La₆GeBi₂Te₃ (space group C2/m)
functional: rev-vdW-DF2
electronic density of states near the Fermi level (within about 0.4 eV): 0.353 states/eV per atom

TaTiGe(001) surface (space group I4/mmm), film 14.1 angstroms in thickness
functional: r²SCAN+SOC
surface energy per unit area: 1.50 J m-2

Cd₃Mg₂Se₂Te₃ (space group Cm), Br substitutional on Te (BrTe) (site 2 of 3), substitution level 1/9
functional: r2SCAN meta-GGA
substitutional energy: 0.64 eV

BiSc₄S₂ (space group P2₁/m), neutral Bi-on-Sc antisite defect (BiSc) (4-fold site), 28-atom simulation cell
functional: TM
electronic density of states near the Fermi level (within about 0.4 eV): 0.574 states/eV per atom

Sn₃Au₃K(100) surface (space group Pmmn), film 11.6 angstroms in thickness
functional: vdW-DF-C09
WF: 3.75 eV

Fe4CoPd2Ni (space group I4/mmm)
functional: DFT-LDA
electronic density of states near the Fermi level (within about 0.4 eV): 1.088 states/eV per atom
spin polarisation near the Fermi level: -25.24 %
maximum spin magnetic moment on a single atom: 2.616 μ_B

Co₃Ru₂, thin (100)-oriented layer, roughly 11 Å in thickness, corresponding to a {211} face of the cubic parent
functional: HISS
net spin moment: 1.83 Bohr magnetons per atom

Cd₂SrK₂O₄(010) surface (space group C2/m), film 3.7 angstroms in thickness
functional: r²SCAN+D3(BJ)-ATM
VBM depth below vacuum: 3.32 eV